At the rMGGAC level, Ga2Al4P3Sb3 (#115) (-3.6% biaxial strain in the (001) plane, other dimensions held) shows a hole effective mass (harmonic mean over directions) of 0.272 m_0.

At the LDA level, C16H11IO (#1) (at 1 GPa) shows a hole effective mass (harmonic mean over directions) of 2.354 m_0.

According to rVV10, C14H8S2 (#14) has a hole effective mass (harmonic mean over directions) of 2.535 m_0.

At the PBEsol level, Ga5N3As2 (C2) (remark: doubtful) shows a hole effective mass (harmonic mean over directions) of 0.149 m_0.